Computed values

Calculations on the reaction O-H* + Hf(NMe2)4 → O-Hf(NMe2)3* + HNMe2 (Hf(NMe2)4 = tetrakis(dimethylamido)hafnium) at a full inhibitor layer of benzotriazole (bound by benzotriazole + OH* → C6H4N3* + H2O; 2.1 per nm²) on OH-terminated amorphous SiO2 (4.1 OH nm⁻²) (1.45 nm² supercell) with ωB97M-V//r²SCAN+rVV10 (remark: not checked against measurements; one patch of a glass that a learned potential made; the slab has a lower form) yield a TS energy relative to separated reactants of -0.65 eV, an energy barrier with respect to the adsorbed state of 0.36 eV, an E(adsorbed products) − E(separated reactants) of -2.32 eV and a ΔE_rxn (separated reactants → separated products) of -1.60 eV.